Calculated properties

## In$_{4}$Al$_{2}$NAs$_{5}$ (No. 6)
DFT (PBEsol) results
formation energy: -0.16 eV atom⁻¹

## TaTiVSi$_{6}$ (No. 42)
DFT-LDA results
remark: doubtful: it includes the strain energy of another functional's geometry
formation energy: -0.46 eV atom⁻¹

## LuZnSn2 (P4/nmm)
r²SCAN-L results
remark: doubtful: it includes the strain energy of another functional's geometry
formation energy: -0.32 eV atom⁻¹

## V$_{3}$WAl$_{2}$C$_{2}$ (No. 156)
MS-PBEl results
formation energy: -0.41 eV atom⁻¹

## TaCu$_{2}$ (No. 191)
hybrid DFT (HSE06) results
formation energy: 0.08 eV atom⁻¹

## Hf$_{3}$TeSe$_{5}$ (No. 157)
rev-vdW-DF2 results
formation energy: -1.33 eV atom⁻¹

## Ca$_{3}$AuSn$_{2}$ (No. 123)
r²SCAN+SOC results
formation energy: -0.73 eV atom⁻¹

## TiCoAl (No. 107)
r²SCAN+rVV10 results
formation energy: -0.39 eV atom⁻¹

## PbCd$_{3}$S$_{2}$Te$_{2}$ (No. 156)
hybrid DFT (HSE06) results
formation energy: -0.51 eV atom⁻¹

## Ta$_{2}$NiIrPt$_{2}$Zn$_{2}$ (No. 21)
r²SCAN-L results
remark: doubtful: it includes the strain energy of another functional's geometry
formation energy: -0.47 eV atom⁻¹

## Be$_{2}$CdZnSe$_{4}$ (No. 156)
DFT (PBEsol) results
formation energy: -0.62 eV atom⁻¹

## Au$_{2}$In$_{2}$Sb (No. 164)
RPA@r²SCAN results
formation energy: -0.07 eV atom⁻¹

## Au$_{2}$P$_{2}$SeS$_{3}$ (No. 8)
r²SCAN+D3(BJ) results
formation energy: -0.15 eV atom⁻¹

## Ba$_{2}$CaF$_{6}$ (No. 71)
r²SCAN+D3(BJ)-ATM results
formation energy: -4.19 eV atom⁻¹

## Hg$_{2}$Cd$_{3}$S$_{5}$ (No. 160)
PET-OMat-S (machine-learned potential) results
formation energy: -0.44 eV atom⁻¹

## SrCaSSe (No. 160)
TM results
formation energy: -2.19 eV atom⁻¹

## CrCo$_{2}$Ni$_{2}$ (No. 12)
DFT-LDA results
remark: doubtful: it includes the strain energy of another functional's geometry
formation energy: 0.06 eV atom⁻¹

## La2InNiB2N2 (P-4m2)
DFT (PBEsol) results
formation energy: -0.85 eV atom⁻¹

## LaYSb$_{2}$B$_{2}$N$_{2}$ (No. 99)
DFT (r2SCAN) results
formation energy: -0.47 eV atom⁻¹

## TiTaNb2W4 (C2/m)
PET-OMat-S (machine-learned potential) results
formation energy: -0.02 eV atom⁻¹

## Ba$_{2}$ScAsS$_{6}$ (No. 225)
SevenNet-0 (machine-learned potential) results
formation energy: -1.28 eV atom⁻¹

## Fr$_{2}$Se$_{2}$S (No. 36)
DFT (r2SCAN) results
formation energy: -0.92 eV atom⁻¹

## LaHgBiO (No. 129)
DFT-LDA results
remark: doubtful: it includes the strain energy of another functional's geometry
formation energy: -1.71 eV atom⁻¹

## Cu2MgSiSeSTe2 (Cm)
MS2 results
remark: doubtful: it includes the strain energy of another functional's geometry
formation energy: -0.40 eV atom⁻¹